Computed values

[MACE-MPA-0 (machine-learned potential)] KLaRu2S6 in P4/mmm: polycrystalline shear modulus in the Voigt-Reuss-Hill approximation = 12.71 GPa, Hill-averaged Young's modulus = 36.31 GPa, elastic stiffness c11 = 96.23 GPa, elastic stiffness c12 = 68.16 GPa, elastic stiffness c13 = 70.50 GPa, elastic stiffness c33 = 174.5 GPa
[PBE] Cd2ZnTe3 in P3m1: polycrystalline shear modulus in the Voigt-Reuss-Hill approximation = 15.75 GPa, Hill-averaged Young's modulus = 41.48 GPa, elastic stiffness c11 = 61.12 GPa, elastic stiffness c12 = 26.51 GPa, elastic stiffness c13 = 23.98 GPa
[PBEsol] CdZn3Te4 in P-43m: polycrystalline shear modulus in the Voigt-Reuss-Hill approximation = 20.72 GPa, Hill-averaged Young's modulus = 54.32 GPa, elastic stiffness c11 = 65.60 GPa, elastic stiffness c12 = 38.85 GPa, elastic stiffness c44 = 27.79 GPa
[LDA] Al2S3 in P-3m1: polycrystalline shear modulus in the Voigt-Reuss-Hill approximation = 25.14 GPa, Hill-averaged Young's modulus = 63.90 GPa, elastic stiffness c11 = 171.6 GPa, elastic stiffness c12 = 48.88 GPa, elastic stiffness c13 = 10.18 GPa